* monoclinic NaRuPb₂O₆ (P2₁/c): PBEsol+DMFT largest persistent d-electron local moment in the paramagnet 1.041 Bohr magnetons, max. instantaneous d moment 1.852 Bohr magnetons